Compound; Case; Theory; Remark; Migration energy of the Ti–vacancy pair on Mo sites along [010] [eV]; Migration energy of the Ti–vacancy pair on Mo sites along [-100] [eV]; Migration activation energy E_m of interstitial(cy) Ti parallel to [010] [eV]; Migration activation energy E_m of interstitial(cy) Ti parallel to [-100] [eV]
Ti diffusion along the coincidence interface of Mo(001) with TiN(001); 8:9 heterointerface supercell, azimuthal angle 45°, misfit strain of -0.7% and -0.7% accommodated in TiN; GGA-PBEsol; "the same calculation in r2SCAN missed its lab check; an idealized interface"; 1.80; 1.80; 2.09; 2.09